Crystal; Space group; Case; Functional; Remark; Result
krypton; Fm-3m; at a pressure of 6 GPa; rVV10; doubtful; harmonic mean of the directional hole effective masses 0.963 m₀
arsenic trichloride; P2₁/c; at a pressure of 8 GPa; rev-vdW-DF2; doubtful; harmonic mean of the directional hole effective masses 2.601 m₀
α-KrF2; I4/mmm; at 2 GPa; vdW-DF2; doubtful; harmonic mean of the directional hole effective masses 2.648 m₀
InGeTe₃; R-3; -; LDA; doubtful; harmonic mean of the directional hole effective masses 0.317 m₀
TiAg₂MgSe₄; I-4; -; AM05; -; harmonic mean of the directional hole effective masses 0.919 m₀
rhombohedral sulfur; -; at a pressure of 1 GPa; LDA; -; harmonic mean of the directional hole effective masses 1.177 m₀
K3Li2Nb5O15; P4/mbm; +3% biaxial strain in the (110) plane; r2SCAN; -; "harmonic mean of the directional hole effective masses 2.026 m₀; ΔE vs. the undeformed cell 25.95 meV atom⁻¹; mean in-plane stress (negative in compression) 10.31 GPa"
In4CO4; Cmc21; -; TPSS; doubtful; harmonic mean of the directional hole effective masses 0.489 m₀